DFT results

*SiH₂ → *SiH + *H on C54-TiSi₂(111) (Si-terminated); harmonic transition-state theory on r²SCAN+rVV10//rev-vdW-DF2 (remark: the same calculation in rev-vdW-DF2 missed its lab check on barriers; the surface itself rearranges); log10 of the forward rate constant in s⁻¹ (200 °C) 7.8; log10 of the forward rate constant in s⁻¹ (300 °C) 8.7; log10 of the forward rate constant in s⁻¹ (400 °C) 9.2; log10 of the backward rate constant in s⁻¹ (300 °C, per site at unit coverages) 8.7
vitreous HfSiO₄, reaction Si-O + H2 → Si-H + H-O of one molecule with one Si-O bond, at one 1.62 Å bond picked for a low transition state, with the attacked Si bonded to 4 O, and the leaving O to 1 Si and 2 Hf at angles of 98° and 155° to the bond; r²SCAN+rVV10 (remark: a learned potential made the glass); zero-point correction to the energy of the molecule beside the bond before it reacts (relative to the free gas and the empty glass) 0.14 eV
gas-phase reaction SiCl(CH3)3 + SiH(OSiH3)3 → SiH(CH3)3 + SiCl(OSiH3)3, second reactant: a molecular model of a hydride; surface modeled: silica; PBE0-D3(BJ)//ωB97X-D3(BJ) (remark: not checked against measurements); activation enthalpy at 298 K (from separated reactants, singlet path) 158.4 kJ/mol
wurtzite gallium nitride in P6₃mc, gallium monovacancy (V_Ga), net spin 2 μB at charge -1 and 1 μB at charge -2; HSE06 (remark: the carrier changes its orbital on the way; such barriers missed their lab check, and real ones can be far lower); Marcus capture barrier (electron capture at charge -1) 0.32 eV; Marcus capture barrier (hole capture at charge -2) 0.75 eV
amorphous In-Ga-Zn-O (In:Ga:Zn = 10:1:1), O atom (bonded to 3 In and 1 Ga at 2.05 to 2.19 Å), defect-free, quenched sample 3; r2SCAN (remark: such values missed their lab check; a learned potential made the glass); quadrupole coupling C_Q of ¹⁷O -1.19 MHz; field-gradient asymmetry η 0.84
ScNi2Ga in Fm-3m; r²SCAN + SOC (remark: not checked against measurements); product ρλ of resistivity and mean free path (constant mean free path) 8.76 ×10⁻¹⁶ Ω m²
reaction 1/2 [RhCl3]2(g) + SiH3CH3(g) → Rh(s) + SiCl3CH3(g) + 3/2 H2(g); CCSD(T) with measured sublimation enthalpies; reaction enthalpy at 298 K -5.12 eV
reaction tmm* + O* → CH2C(CH)CH2* + OH* on Ru(10-15), tmm: trimethylenemethane; r²SCAN+rVV10//rev-vdW-DF2 (remark: not checked against measurements); reaction energy (each species adsorbed separately) 0.01 eV
gas-phase formation of Zr(CH₃O)F₃ and HF from ZrF₄ and CH₃OH by protonolysis; ωB97X-D3(BJ); Zr-O distance (new bond in the first product) 1.89 Å; Zr-O Mayer bond order (new bond in the first product) 0.96; Hirshfeld charge on the Zr in the first product 0.99 e; H-F distance (new bond in the second product) 0.93 Å; H-F Mayer bond order (new bond in the second product) 0.97
Sc-substituted wurtzite GaN (8.33% cation-site substitution), (0001) film at +3% biaxial strain, one quasi-random Ga44Sc4N48 cell; PBEsol (remark: not checked against measurements); longitudinal sound speed along c at open circuit 7.26 km/s
the reactant complex of the gas-phase insertion Si(CH3)3(N(CH3)2) + SiH2 → CH3N(CH3)Si(CH3)2SiH2CH3, singlet; PW6B95-D3(BJ)//ωB97X-D3(BJ) (remark: not checked against measurements); enthalpy at 298 K relative to the separated reactants -136.3 kJ/mol
substitutional I at the Si site 0.6 Å below the Co/Si-terminated CoSi(100) surface, I relaxes off the site; RPBE on rescaled rev-vdW-DF2 geometries (remark: the same calculation in rev-vdW-DF2 missed its lab check on pure metals; the clean slab may be magnetic); substitution energy (I taken from gaseous HI minus ½ H2, Si returned to solid Si) 0.95 eV
the reaction Al(CH3)(Cp)* → Al(Cp)* + CH3* on Al/Ni-terminated NiAl(110); harmonic transition-state theory on optB88-vdW//rev-vdW-DF2 (remark: the same calculation in rev-vdW-DF2 missed its lab check on barriers); log10 of the forward rate constant in s⁻¹ (200 °C) 8.1; log10 of the forward rate constant in s⁻¹ (300 °C) 8.8; log10 of the forward rate constant in s⁻¹ (400 °C) 9.2; log10 of the backward rate constant in s⁻¹ (300 °C, per site at unit coverages) 10.3
atomic C overlayer on the Al-Co co-terminated (110) face of CoAl, 0.91 nm² cell; rev-vdW-DF2 (remark: not checked against measurements); mean formation energy per adsorbate (1.1 per nm², against CH4(g) and H2(g)) 1.47 eV; mean formation energy per adsorbate (4.4 per nm², against CH4(g) and H2(g)) 1.63 eV; mean formation energy per adsorbate (5.5 per nm², against CH4(g) and H2(g)) 1.91 eV; mean formation energy per adsorbate (6.6 per nm², against CH4(g) and H2(g)) 2.10 eV
hydroxylated monoclinic HfO₂(1̄11) with 2.3 × 10¹⁴ terminal and 2.3 × 10¹⁴ bridging OH cm⁻², after adsorbing 0.8 × 10¹⁴ HCl cm⁻², reaction HCl(g) → HCl(surface, split or whole), 1.31 nm² cell; (RPA+rSE)@PBEsol//r²SCAN+rVV10 (remark: not checked against measurements; rSE may overbind here); mean reaction energy (from zero up to this coverage) -1.77 eV
a shorted capacitor of polar (Pca21) ZrO2 (001) between SrO-ended SrVO3(001) electrodes, 8 cation planes thick, cubic perovskite SrVO3 strained to fit the film, abrupt single-domain model, polarization counted from cubic fluorite; r²SCAN+rVV10 (remark: not checked against measurements; the electrode is strained by up to 6.3%); out-of-plane zero-field polarization of the structure in the film's middle (counted from cubic fluorite) 61.6 μC/cm²; out-of-plane strain in the film's middle (relative to the bulk at the same in-plane lattice) -0.5 %
one Pb atom on a free-standing trigonal-prismatic (1H) MoS₂ monolayer missing one S atom from its upper face, where it lands from above, in a periodic sheet of 80 atoms; r²SCAN+rVV10; highest filled level relative to the vacuum (on the atom's side) -5.46 eV; lowest empty level relative to the vacuum (on the atom's side) -4.81 eV
amorphous In-Zn oxide (In:Zn = 1:2), H atom (neighbours Zn at 1.70 Å (which has 3 O), In at 1.97 Å (5 O), In at 2.37 Å (4 O); nearest O at 2.35 and 2.64 Å) at an O vacancy holding one H (charge -1; as H on metal; the missing O was bonded to 2 In and 2 Zn; nearest metals Zn at 1.9 Å, Zn at 2.0 Å, In at 2.2 Å, In at 2.4 Å and Zn at 3.3 Å); r2SCAN (remark: such values missed their lab check, which had only other elements; a learned potential made the glass; it may ionize in a larger cell; metals trap two of the electrons, and in HSE06 such forms are almost never as stable as charge +1); quadrupole coupling C_Q of ²H -0.039 MHz; field-gradient asymmetry η 0.58
clean molybdenum (110) surface, reaction [O]* + Ru(tmm)(CO)3 → [O]Ru(tmm)(CO)2* + CO (Ru(tmm)(CO)3 = tricarbonyl(trimethylenemethane)ruthenium) at a full inhibitor layer of acetic acid (bound by AcOH → C2H3O* + O* + ½ H2; 3.9 per nm²), less one molecule per cell,, 1.54 nm² cell, gas at 10 Pa; transition-state theory on r²SCAN+rVV10 (remark: not checked against measurements; from a constrained structure, not a true saddle; the product can fall back, so it assumes a further step that takes 1 s; the top may be a constrained point on the way into the layer; with estimated vibrations); log10 of the net rate per site in s⁻¹, ignoring competing reactions (150 °C) 0.6; log10 of the net rate per site in s⁻¹, ignoring competing reactions (250 °C) -2.1; log10 of the net rate per site in s⁻¹, ignoring competing reactions (350 °C) -3.8
otherwise hydrogen-terminated 4H-SiC(0001̄) surface, reaction H(g) + F* → HF(g) (abstraction by a radical) at a surface C atom, a neighbouring C bears H, 0.98 nm² cell; r²SCAN+rVV10 (remark: its k-points omit Γ, so the gap may be too wide); highest occupied level of the slab (before the step, relative to vacuum) -4.59 eV; lowest unoccupied level of the slab (before the step, relative to vacuum) -1.41 eV; highest occupied level of the slab (after the step, with any gaseous product gone, relative to vacuum) -4.28 eV
NH₂/H-terminated Si(100)-(2×1) (one of each per dimer, all NH₂ on one side of the row), etch step (*Si)2(*SiH)Si(NH2) + HF(g) → (*Si)2(*SiH)SiF + NH3(g) (HF replacing NH2), 1.18 nm² cell; r²SCAN+rVV10; length of the new Si-F bond in the product 1.63 Å
Cu native-oxide surrogate, Cu₂O(100) with 5.6 bridging OH per square nanometer, reaction RuO4 → RuO3* + O*, 1.43 nm² cell; HSE06-D3(BJ)//r²SCAN+rVV10 (remark: r2SCAN+rVV10 missed its lab check on barriers; a lower path may exist; a spin crossing wasn't calculated; a structure isn't fully relaxed; its electronic state is in doubt); transition-state energy (relative to the separated reactants) -0.64 eV
reaction W((CH3)3CN)(N(CH3)2)* → W((CH3)3CN)* + N(CH3)2* on Si-terminated tetragonal WSi2(112); rev-vdW-DF2 (remark: this method puts whole depositions too far uphill); reaction energy (each species adsorbed separately) 0.00 eV
IrH(acac)(NH₂) formation from Ir(acac) and NH₃ via gas-phase oxidative addition, acac: acetylacetonate; PBE0-D3(BJ)//ωB97X-D3(BJ) (remark: the same calculation in ωB97M-V missed its lab check on transition metals' reaction enthalpies); reaction enthalpy at 298 K -206.1 kJ/mol